Computed values

formula, symmetry, case, functional, remark, result
calcium chromium oxide (CaCrO3), -, "thin (001)-oriented layer, ~8 Å thick", HSE06, not the ground state, net magnetization 0.40 μ_B/atom
(10-11)-oriented rhombohedral Mn-Pt-Al compound MnPt2Al4 surface, R-3m, 10.8-Å-thick slab, BEEF-vdW, -, average DOS within approximately ±0.2 eV of the Fermi level 0.509 states/eV per atom; degree of spin polarisation around E_F -53.08 %; largest single-site spin moment (m_max) 2.547 Bohr magnetons
AuAg2S2, I4/mmm, -, MACE-MPA-0 (machine-learned potential), -, formation energy from the elements -0.02 eV per atom
(100)-oriented tetragonal Y-Pd-Zn compound YPd2Zn4 surface, P4_2/mnm, 3.7-Å-thick slab, PBEsol, -, γ_surf 1.52 J m⁻²